According to PBEsol on r²SCAN geometries, the mean line of the regular Pt atoms inside the electrode in a stack of Al2O3 (amorphous) between the (111) faces of two platinum electrodes (remark: one small model of the interface) has a site-to-site standard deviation of the initial-state Pt 4f binding energy shift of 0.05 eV.

According to PBEsol on r²SCAN geometries, the mean line of the regular Pt atoms inside the electrode in a stack of monoclinic HfO2(010) between Pt(111) electrodes (remark: one small model of the interface) has a site-to-site standard deviation of the initial-state Pt 4f binding energy shift of 0.04 eV.